HISS predicts that a near-interfacial V_O center in the SiO₂ (amorphous)/β-Ga₂O₃(2̄01) stack (0.4 Å into the amorphous SiO2 from interface 1, total charge +1, reaction: H in the O vacancy → the vacancy + H on a nearby anion) (remark: one path at one site in one model; an end point may not be fully relaxed; the climb out of an intermediate well exceeds this barrier; more than one step, with one saddle converged; the products have a lower arrangement; not checked against measurements) has an activation energy for the reverse reaction, Ea,r of 0.31 eV.
RPBE predicts that a near-interface Si-O bond in HfO₂/SiO₂ on Si(110) (1.0 Å into the amorphous SiO2 from interface 1, the upper (110) face of Si against SiO2, total charge 0, reaction: among the atoms of Si-O + H2, a step that breaks H-H and forms O-H and Si-H) (remark: one path at one site in one model; a more direct path may be much lower; may include a change elsewhere in the stack; not checked against measurements) has an activation energy for the reverse reaction, Ea,r of 0.33 eV.
RPBE//r²SCAN+rVV10 predicts that the reaction N-H* + N-Si(SiCl3)Cl2* → (N)2Si(SiCl3)Cl* + HCl (later ligand exchange; following N-H* + Si2Cl6 → N-Si(SiCl3)Cl2* + HCl; the grafted Si is bonded to one NH of the surface; SiCl3 = trichlorosilyl) on β-Si₃N₄(0001) surface with 6.0 NH₂/nm² and 6.0 NH/nm² (1.50 nm² cell) (remark: r2SCAN+rVV10 missed its lab check on barriers; may be largely strain; other bonds change too; the saddle may be that of another motion) has a barrier of the reverse reaction, largest rise from a local minimum to a saddle point of 0.58 eV.
HSE06-D3(BJ)//r²SCAN+rVV10 gives the reaction BH3(g) → BH2* + H* (dissociative adsorption) at neighbouring atoms of two dimers in one row (bare Si and bare Si) on clean Si(001)-2×1 (2.36 nm² cell) (remark: r2SCAN+rVV10 missed its lab check on barriers; a higher saddle may lie on the way; the path was followed in a higher electronic state; the saddle covers only a later part of the step; the saddle covers only part of the step) a backward reaction barrier of 0.63 eV.
HSE gives V_O near the interfaces of SiO₂ on the two polar faces of 4H-SiC (3.1 Å into the amorphous SiO2 from interface 1, the Si face, (0001), of 4H-SiC against SiO2, total charge 0, reaction: Si-Si + a free H atom → Si• + H-Si, or a bridge of H) (remark: one path at one site in one model; not checked against measurements) an activation energy for the reverse reaction, Ea,r of 2.05 eV.
RPBE//r²SCAN+rVV10 predicts that the ligand transfer F* + BCl3 → Cl* + BFCl2, which hands Cl to a top Al atom (originally bonded to 6 F; already with 2 Cl in place of as many F) on 6-coordinate surface site on α-AlF₃(011̄2) (1.92 nm² cell) (remark: r2SCAN+rVV10 missed its lab check on barriers; a higher saddle may lie on the way; the barrier may be largely the molecule's release from another site) has a reverse activation barrier relative to the adsorbed products of 0.50 eV.
rev-vdW-DF2//r²SCAN+rVV10 gives the ligand transfer Cl* + CF3COOH → CF3COO* + HCl, which hands CF3COO to a top Hf atom (originally bonded to 4 O and 3 Cl) on Cl-terminated (1̄11) surface of monoclinic HfO₂ with 9.2 Cl atoms per nm² (1.31 nm² cell) (remark: r2SCAN+rVV10 missed its lab check on barriers; a far lower form of the product probably exists; a lower path may exist; includes the strain of a crowded layer) a reverse activation barrier relative to the adsorbed products of 0.95 eV.
rev-vdW-DF2//r²SCAN+rVV10 predicts that the etch step *OH + *OH → *O + H2O(g) (H2O forming from OH and a neighbouring OH; once the site has reacted with 2 HF) on bare (11̄02)-oriented α-Al₂O₃ surface (1.22 nm² cell) (remark: not checked against measurements; the initial surface may have a lower form; the product is barely a minimum) has an Ea,rev (from adsorbed products) of 0.01 eV.